a-InGaZnO4 model prepared by cooling at 270 K/ps, O atom (bonded to 1 In and 2 Ga; to 1 In, 1 Ga and 1 Zn without the defect; 2.35 Å from the defect) at an O vacancy holding two H (charge +2; as one H on metal and a hydroxyl; the missing O was bonded to 2 In and 2 Zn; nearest metals Zn at 1.7 Å, Zn at 1.9 Å, In at 2.9 Å, In at 3.4 Å and Ga at 3.5 Å) by DFT-r2SCAN (remark: not checked against measurements; a learned potential made the glass; includes a lasting rearrangement of the glass; without the cell's charged background, about 0.2 eV higher per unit of positive charge; with the core hole its sign may differ) => initial-state O 1s core-level binding energy shift relative to the O average in the defect-free film -0.23 eV, O 1s binding energy shift without final-state effects, relative to the same atom in the absence of the defect 0.55 eV